Computed values

Calculations on NaRbKSb (sodium rubidium potassium antimonide) (space group F-43m) with HLE17 yield a m_e* of 0.12 m_e.
With MS-PBEl, we obtain for TaAu intermetallic (space group P4/nmm) (lattice parameters set to TaPt values) a N(E) within ~0.2 eV of E_F of 0.869 states/eV per atom and a mean magnitude of the group velocity on the Fermi surface of 3.124 10⁵ m/s.